KNaH2S2 [Pm, monoclinic] / DFT-PBE (remark: doubtful) / static dielectric constant κ: 12.9